First-principles data

Crystal; Symmetry; Theory; Result
LiTlZnBr4; #11; r²SCAN+rVV10; "thallium 6s occupation number per atom 2.0; centroid of the occupied Tl 6s PDOS (E_VBM = 0) -3.39 eV; thallium 6p occupation number per atom 0.8; zinc 3d occupation number per atom 10; centroid of the occupied Zn 3d PDOS (E_VBM = 0) -5.62 eV; bromine 4p occupation number per atom 5.6"
Mn5NiPd6; #71; r2SCAN; "manganese 3d occupation number per atom 5.4; mean energy of the filled manganese 3d states measured from the Fermi level -3.25 eV; nickel 3d occupation number per atom 8.8; mean energy of the filled nickel 3d states measured from the Fermi level -1.40 eV; palladium 4d occupation number per atom 9.4; mean energy of the filled palladium 4d states measured from the Fermi level -3.17 eV"
TmCo2B2C; I4/mmm; r2SCAN; "carbon 2p occupation number per atom 3.4; mean energy of the filled carbon 2p states measured from the Fermi level -4.65 eV"
K4CaNp3O12; Im-3m; r²SCAN+U; "oxygen 2p occupation number per atom 4.7; centroid of the occupied O 2p PDOS (E_VBM = 0) -1.91 eV"
Ag2CdBr2Cl2; Pmn21; r²SCAN+rVV10; "chlorine 3p occupation number per atom 5.6; centroid of the occupied Cl 3p PDOS (E_VBM = 0) -2.85 eV"
Y5Ru2Au; #140; r2SCAN; "yttrium 4d occupation number per atom 2.0; mean energy of the filled yttrium 4d states measured from the Fermi level -1.81 eV; ruthenium 4d occupation number per atom 7.6; mean energy of the filled ruthenium 4d states measured from the Fermi level -1.91 eV; gold 5d occupation number per atom 9.6; mean energy of the filled gold 5d states measured from the Fermi level -4.82 eV"
Ni4Cu2Zn3; C2/m; r2SCAN; "nickel 3d occupation number per atom 9.0; mean energy of the filled nickel 3d states measured from the Fermi level -1.56 eV; copper 3d occupation number per atom 9.8; mean energy of the filled copper 3d states measured from the Fermi level -3.17 eV; zinc 3d occupation number per atom 10; mean energy of the filled zinc 3d states measured from the Fermi level -7.52 eV"
Co2PdPtGe2; #99; r2SCAN; "cobalt 3d occupation number per atom 7.9; mean energy of the filled cobalt 3d states measured from the Fermi level -2.21 eV; palladium 4d occupation number per atom 9.3; mean energy of the filled palladium 4d states measured from the Fermi level -3.58 eV; platinum 5d occupation number per atom 9.0; mean energy of the filled platinum 5d states measured from the Fermi level -3.79 eV"
In3Ga3Sn; #148; r2SCAN; "indium 5s occupation number per atom 1.2; mean energy of the filled indium 5s states measured from the Fermi level -4.87 eV; indium 5p occupation number per atom 1.7; mean energy of the filled indium 5p states measured from the Fermi level -3.73 eV; gallium 4s occupation number per atom 1.3; mean energy of the filled gallium 4s states measured from the Fermi level -5.45 eV"
SnAs2O4; #14; r2SCAN; "arsenic 4p occupation number per atom 1.7; centroid of the occupied As 4p PDOS (E_VBM = 0) -4.76 eV; oxygen 2p occupation number per atom 4.9; centroid of the occupied O 2p PDOS (E_VBM = 0) -4.24 eV"
AcZrAsO2; Cmcm; r2SCAN; "arsenic 4s occupation number per atom 1.5; mean energy of the filled arsenic 4s states measured from the Fermi level -10.39 eV; arsenic 4p occupation number per atom 3.8; mean energy of the filled arsenic 4p states measured from the Fermi level -2.21 eV; oxygen 2p occupation number per atom 4.7; mean energy of the filled oxygen 2p states measured from the Fermi level -3.37 eV"
B2 YAl; -; r2SCAN; "yttrium 4d occupation number per atom 2.2; mean energy of the filled yttrium 4d states measured from the Fermi level -2.19 eV; aluminum 3p occupation number per atom 2.1; mean energy of the filled aluminum 3p states measured from the Fermi level -2.30 eV"